TPSS run on rock-salt CrN (space group Fm-3m) (remark: not the ground state) finished: net spin moment = 1.34 μB/atom
DFT (PBEsol) run on ordered ZnS0.5Se0.5 (space group P-4m2, #115), -0.5% uniaxial strain along [100] (remark: without LO-TO splitting) finished: highest-frequency Γ mode without LO–TO splitting = 287 cm-1
DFT (PBEsol) run on ordered Sr0.5Ca0.5TiO3 (space group I-42m, #121), at 2 GPa finished: relative volume change = -1.060 %
PET-MAD-S 1.6 (machine-learned potential) run on La4Zr3O12 (space group R-3, #148) finished: atomic volume = 13.7 Å3/atom
optB86b-vdW run on NbWTe4 (space group P-6m2, #187) finished: electronic DOS in a window of about ±0.2 eV centered on the Fermi energy = 0.593 states/eV per atom
PET-OMat-S (machine-learned potential) run on TaSn2ReS8 (space group P2/m) (remark: doubtful: it includes the strain energy of another functional's geometry) finished: formation enthalpy = -0.46 eV atom⁻¹
PBE+U run on Eu2Co12P7 (space group P-6, #174) finished: formation enthalpy = -0.66 eV atom⁻¹
DFT (r2SCAN) run on Mn (space group Im-3m, #229) (remark: not the ground state; doubtful) finished: net spin moment = 1.14 μB/atom
vdW-DF-C09 run on C11b Hf2Cu, +1.6% biaxial strain in the (001) plane finished: electronic DOS in a window of about ±0.2 eV centered on the Fermi energy = 0.555 states/eV per atom, mean Fermi velocity ⟨v_F⟩ = 3.948 10⁵ m/s, total energy per atom referenced to zero strain = 5.322 meV atom⁻¹, average in-plane stress (σ_xx + σ_yy)/2 (tensile > 0) = 2.761 GPa
DFT (PBE) run on 3C-SiC (space group F-43m, #216) finished: formation enthalpy = -0.27 eV atom⁻¹ [expt.: formation enthalpy -66.9 kJ/mol, or -0.347 eV/atom (cubic, 298 K)]
PBE+D3(BJ) run on ordered Se1.5S5.5As (space group P-1, #2) (remark: doubtful) finished: CBM effective mass = 0.55 m_e
DFT (PBEsol) run on ordered Al1.5Ga1.5N2As (space group Amm2, #38) finished: electronic DOS in a window of about ±0.4 eV centered on the Fermi energy = 0.220 states/eV per atom
DFT (r2SCAN) run on ZnGaAlO4 (space group Imma), +3% biaxial strain in the (100) plane finished: total energy per atom referenced to zero strain = 21.95 meV atom⁻¹, average in-plane stress (σ_xx + σ_yy)/2 (tensile > 0) = 11.60 GPa
HSEsol run on ordered Hf0.5Zr0.25Ti0.25S2 (space group Pmm2, #25), at 4.5 GPa finished: calculated bandgap = 1.07 eV
DFT (PBEsol) run on Ca2Cd3As3 (space group P4mm, #99), on the lattice of Ca2In3As3 finished: electronic DOS in a window of about ±0.2 eV centered on the Fermi energy = 0.452 states/eV per atom
PBE+D3 run on CuGaF4 (space group Cmmm) (remark: doubtful) finished: electronic DOS in a window of about ±0.2 eV centered on the Fermi energy = 0.260 states/eV per atom
PBE+rVV10L run on Ta3TiC4 (space group Pm-3m) finished: calculated bandgap = 0.00 eV
DFT (LDA) run on ScVGa2 (space group Pmmm) finished: atomic volume = 15.1 Å3/atom
DFT (PBE) run on ScYO3 (space group R-3c, #167), at 10 GPa finished: atomic volume = 13.3 Å3/atom
PBE+D3(BJ) run on PbZnSeTe (space group R3m, #160) (remark: without LO-TO splitting) finished: highest-frequency Γ mode without LO–TO splitting = 216 cm-1
DFT (PBE) run on HfWTi2O8 (space group P-4m2) finished: formation enthalpy = -2.82 eV atom⁻¹
EAM (force field) run on PtCu2Al3 (space group P4/mmm, #123) finished: C11 = 61.76 GPa, C12 = 99.08 GPa, C13 = 86.13 GPa, C33 = 181.8 GPa, C44 = 42.83 GPa
DFT (PBE) run on BaAlGe (space group P-6m2, #187), +1.5% biaxial strain in the (0001) plane finished: perpendicular strain ε_⊥ along the (0001) normal = -0.859 %
DFT (r2SCAN) run on WV3O8 (space group C2/m) finished: atomic volume = 10.3 Å3/atom